DFT results

r2SCAN predicts that the Si_i defect in Y3InN [Pm-3m, no. 221] (remark: with the framework broken) has a binding energy for single-Si insertion of -1.80 eV.
r2SCAN gives the Si_i defect in Pd2Pt8Zn [C2/m, no. 12] a binding energy for single-Si insertion of 0.14 eV, a relaxation volume of one Si interstitial of 19.0 Å^3 and a change in total magnetic moment of the cell on adding one Si atom of 0.00 Bohr magnetons.
r2SCAN gives the Si_i defect in HfNb3C4 [Pm-3m, no. 221] (remark: sensitive to the k-mesh) a binding energy for single-Si insertion of -5.78 eV.
r2SCAN predicts that the Si_i defect in Gd2Si2O7 [P21/c, no. 14] (remark: with the framework broken) has a binding energy for single-Si insertion of -4.26 eV.
r2SCAN gives the Si_i defect in Y2Ru2O7 [Fd-3m, no. 227] a binding energy for single-Si insertion of 1.15 eV, a relaxation volume of one Si interstitial of 13.3 Å^3 and a change in total magnetic moment of the cell on adding one Si atom of 2 Bohr magnetons.
r2SCAN gives the Si_i defect in Mn3CoSi4 [R3, no. 146] (remark: with the framework broken) a binding energy for single-Si insertion of -2.48 eV.
r2SCAN predicts that the Si_i defect in Y3IrO [Cmcm, no. 63] (remark: with the framework broken) has a binding energy for single-Si insertion of -0.52 eV.